First-principles data

- NiCo$_{2}$GeSi$_{2}$ (P4mm), cell parameters taken from RuCo$_{2}$GeSi$_{2}$: HISS magnetic moment 0.31 μB per atom